Computed values

formula  space group  case  method  remark  result
ferroelectric orthorhombic hafnium oxide  -  pair made of a C substitutional on O and a Ta substitutional on Hf (C_O–Ta_Hf), charge -3, at a 4-fold site of O, C1 symmetry, local vibrational mode: the only one, mainly a stretch of Ta-C  HSE06 at r²SCAN's lattice  its lab check passed, but had no case like this  ω_harm 877 cm-1
(001) facet of SnF4  -  ligand transfer F* + BCl3 → Cl* + BFCl2, which hands Cl to a top Sn atom (originally bonded to 6 F; already with 2 Cl in place of as many F), 1.65 nm² cell  r²SCAN+rVV10  not checked against measurements; a state may be metastable  energy of the separated products relative to the separated reactants, in the most stable surface configuration found -0.29 eV
ordered In0.25Al0.75P  P-43m  K substitutional on In (K_In), an ordered alloy  r²SCAN with HSE06 band edges  a further charge may be stable  lowest charge state that is stable -2 e
SiH3N(CH3)2 adsorbed on Ni/Si-terminated NiSi(010) (axes b < a < c)  -  -  optB88-vdW//rev-vdW-DF2  the same calculation in rev-vdW-DF2 missed its lab check; some starts fell apart, so it may be short-lived  chemisorption or physisorption energy (negative if bound) -1.55 eV; formation energy (gas-phase reference states: CH4, NH3, SiH4, H2) 0.02 eV